Compound  Symmetry  System  Theory  Remark  Result  experimental value
In3AlGa2N6  P31m  (10-10) surface, 5.1 Å film  r2SCAN meta-GGA  -  ionization potential 5.40 eV  -
W2Mo2S5Se3  -  I substituting for Se (site 2 of 3) in a sheet, 16.7% I  DFT (PBEsol)  doubtful: the cell may not be fully relaxed  E_vac − EF 3.66 eV  -
Ag12SbSn3  Pmm2, no. 25  neutral V_Ag center (site 5 of 8), 32-site supercell, all Δμ = 0 relative to the elemental phases  DFT (PBEsol)  -  E_f 0.45 eV  -
CGe3  P-3m1, no. 164  Sb_Ge center (next to 4 Ge), 1 in every 24 substituted  r2SCAN+D3(BJ)  doubtful: it includes the strain energy of another functional's geometry  energy of substitution 1.63 eV  -
aluminum nitride (AlN)  -  isolated sheet  HSE06@PBE  -  calculated widest DOS gap near the Fermi level EF 4.106 eV; calculated occupied-unoccupied gap 4.106 eV  -
molybdenum(VI) oxide-II  -  isolated sheet, 1L nanosheet  rev-vdW-DF2  -  ionization potential 8.68 eV  MoO3 (Pnma): ionisation energy 9.5 eV
BiNa6O8Sb  P2, no. 3  -  DFT (PBE)  -  mean atomic volume 13.2 Å³/atom  -
BCoNi  Ima2, no. 46  (010) facet, 9.9 Å thick film  DFT-LDA  -  net spin moment 0.15 Bohr magnetons per atom  -
ScCuTe2  P3m1  (11-20) surface, 4.2 Å film  RPBE  -  CBM depth below vacuum 3.77 eV  -
B3P2N  Cmc21  -  r2SCAN meta-GGA  doubtful: it includes the strain energy of another functional's geometry  mixing energy relative to BN and BP in the P63mc structure 304.9 meV atom⁻¹  -
Hf2Au  -  (110) film, about 9 Å thick  DFT (PBEsol)  -  a 4.538 Å; b lattice parameter 11.55 Å; average distance from each atom to its closest neighbor 2.862 Å; vertical height h between the lowest and highest atoms 6.685 Å  -
Ag5CuSn2  Pm, no. 6  -  DFT (PBE)  -  density of electronic states g(E) within roughly 0.4 eV on either side of the Fermi level 0.261 states/eV per atom  -
ZnPS3  C2/m  sheet, 1 layer  PBE+D3(BJ)  -  cleavage energy 0.32 J m-2  -
E-phase NiSiTi  -  (100) facet, 9.2 Å thick film  PET-OMat-S (machine-learned potential)  -  γ_surf 2.50 J m-2  -
ordered Ta0.5Nb0.5As0.25P0.75  Pmm2, no. 25  -  r2SCAN meta-GGA  -  formation energy per atom -0.97 eV/atom  -
Cu4PtY  F-43m, no. 216  neutral V_Pt center, supercell size: 24 atoms  DFT-LDA  -  mean radial shift ⟨Δr⟩ of the defect's first neighbours (negative if inward) 0.014 Å; largest displacement magnitude among host-lattice atoms 0.026 Å  -